Simulation summary

amorphous SiO2 with 4.1 F per nm², etch step (*O)SiF3 + H(g) → *O• + SiHF3(g) (H• breaking the last Si-O back bond, from the Si side; once the site has reacted with 2 HF), at a site where one Si atom starts bonded to F at 1.56, F at 1.57, F at 1.57, O at 1.60 Å, 1.45 nm² cell | ωB97M-V//r2SCAN+rVV10 with a CCSD(T) cluster correction (remark: this method missed its lab check on barriers; one patch of a glass that a learned potential made; one site of one small amorphous model; other bonds change too; semilocal DFT tends to lower or remove radicals' barriers; the surface is metastable, as it has a lower form) | activation energy Ea, referenced to the adsorbed state: 2.20 eV | ΔETS (relative to the separated reactants): 2.21 eV | reverse activation energy from an intermediate: 1.77 eV | overall activation barrier including product desorption (maximum energy increase from any state to a subsequent one): 2.37 eV
otherwise clean 2×1 surface of fully strained Si0.5Ge0.5(001) on Si, in-plane strain −2.0%, reaction OH* → O* + H* (decomposition of an adsorbed fragment; the group's H moves to a surface Si atom that is two bonds from its site, and its O atom bonds to a surface Ge atom that is bonded to its site) at the two atoms of one dimer (Si-OH and Si-H), 2.36 nm² surface cell | rev-vdW-DF2//r2SCAN+rVV10 (remark: r2SCAN+rVV10 missed its lab check on barriers; one random arrangement of the alloy) | barrier height: 1.39 eV | reverse barrier: 1.14 eV
Cl-terminated Si(100)-(2×1) (one Cl per dimer atom), etch step (*Si)2(*SiCl)SnCl + Cl2(g) → (*Si)2SnCl2 + *SiCl2 (Cl2 breaking the Sn-Si dimer bond; Sn in place of the reacting Si atom), 1.18 nm² surface cell | rev-vdW-DF2//r2SCAN+rVV10 (remark: r2SCAN+rVV10 missed its lab check on barriers; a lower path may exist; a spin crossing wasn't calculated; a state is metallic, and so sensitive to the k-mesh; its electronic state is in doubt) | forward barrier from the adsorbed state: 0.86 eV | ΔETS vs. isolated reactants: 0.61 eV | effective barrier (largest energy rise from an earlier to a later state along the pathway): 0.86 eV
Ge(110):H (1 H per top Ge), etch step (*Ge)(*GeH)2Ge(OH) + H2O(g) → (*Ge)(*GeH)Ge(OH)2 + *GeH2 (H2O breaking the Ge-Ge chain bond), 1.36 nm² surface cell | r2SCAN+rVV10 (remark: this method missed its lab check on barriers) | forward barrier from the adsorbed state: 2.05 eV | ΔETS vs. isolated reactants: 1.69 eV | reverse barrier: 0.85 eV
wurtzite-phase ZnO(0001) ALD starting surface with 5.6 bridging hydroxyls (OH) per nm², reaction O-H* + Ti(OiPr)4 → O-Ti(OiPr)3* + iPrOH (first ligand exchange), 1.08 nm² surface cell | r2SCAN+rVV10 (remark: this method missed its lab check on barriers; crowded by its periodic images; the polar slab has an unscreened field) | Ea (relative to the adsorbed state): 0.83 eV | energy of the transition state above the separated reactants: -1.91 eV | reverse barrier from the adsorbed products: 0.19 eV
tetragonal SrTiO3(001) (clean, SrO-terminated), etch step SOCl2(g) → Cl (on 4 Sr) + SOCl (on 1 O and 3 Sr), with the surface's Ti-O, Sr-O, Sr-O and Sr-O parted (SOCl2 breaking its S-Cl bond), 1.21 nm² surface cell | RPBE//r2SCAN+rVV10 (remark: not checked against measurements; a higher saddle may lie on the way; a lower path may exist; the path starts from an adduct; the saddle covers only a later part of the step; the saddle may be that of another motion) | reaction barrier with respect to the path's starting point: -0.11 eV | ΔETS (relative to the separated reactants): -3.30 eV | overall activation energy, taken as the largest climb from any state to a later one: 0.00 eV
OH-terminated amorphous InGaZnO4 (6.9 OH nm⁻²), reaction O-H* + SiH2I2 → O-SiH2I* + HI (first ligand exchange), 1.16 nm² supercell | RPBE//r2SCAN+rVV10 (remark: r2SCAN+rVV10 missed its lab check on barriers; a higher saddle may lie on the way; one patch of a glass that a learned potential made; the saddle covers only part of the step) | activation barrier, largest rise from a minimum to a saddle: 0.73 eV | ΔETS (vs. separated reactants): 0.92 eV | reverse activation barrier from an intermediate: 1.55 eV | overall Ea (max. rise from any state to a later state, incl. desorption): 0.92 eV
otherwise bare InP(110), reaction H2(g) + CH3* → H* + CH4(g) (exchange with a surface group; the molecule's H atom bonds to the surface group's C atom, and the rest of the molecule stays on the surface) at a surface In atom, H* on an P next to the site, 1.47 nm² cell | RPBE//r2SCAN+rVV10 (remark: not checked against measurements) | Ea (relative to the adsorbed state): 1.36 eV | energy of the transition state above the separated reactants: 1.42 eV | reverse barrier from the adsorbed products: 1.54 eV | effective energy barrier including the desorption step (largest climb from any state to any later state): 1.42 eV
H-covered GaN(000-1), reaction GeH4(g) + H* → GeH3* + H2(g) (exchange with a surface group; the molecule's Ge atom gives one of its own H atoms to the leaving group, and takes the surface's) at a surface N atom, H on three top atoms in four, 1.05 nm² cell | RPBE//r2SCAN+rVV10 (remark: not checked against measurements; a lower path may exist) | transition-state energy relative to an intermediate: 2.84 eV | energy of the transition state above the separated reactants: 2.86 eV | reverse barrier from the adsorbed products: 2.32 eV
GaF3(01-12) at its fivefold site, ligand transfer F* + BCl3 → Cl* + BFCl2, which hands Cl to a top Ga atom (originally bonded to 5 F; already with 2 Cl in place of as many F), 2.01 nm² cell | r2SCAN+rVV10 (remark: this method missed its lab check on barriers; a higher saddle may lie on the way; other bonds change too) | activation energy Ea, referenced to the adsorbed state: 1.98 eV | overall activation barrier including product desorption (maximum energy increase from any state to a subsequent one): 1.98 eV
GaAs(110) clean surface, reaction Ti(NMe2)4 → Ti(NMe2)3* + NMe2* (dissociative adsorption), 1.35 nm² surface cell | RPBE//r2SCAN+rVV10 (remark: r2SCAN+rVV10 missed its lab check on barriers; a higher saddle may lie on the way; the saddle covers only a later part of the step; the saddle may be that of another motion) | Ea (relative to the adsorbed state): 0.06 eV | energy of the transition state above the separated reactants: 1.33 eV | overall reaction barrier, maximum energy rise from any state to a subsequent state: 1.33 eV
NH2/NH-terminated β-Si3N4(0001) (6.0 NH2/nm², 6.0 NH/nm²), etch step (*N)2(*NH)Si(OCH3) + HF(g) → (*N)2(*NH)SiF + CH3OH(g) (HF replacing OCH3), 1.50 nm² surface cell | HSE06-D3(BJ)//r2SCAN+rVV10 with a CCSD(T) cluster correction (remark: r2SCAN+rVV10 missed its lab check on barriers) | forward barrier from the adsorbed state: 2.26 eV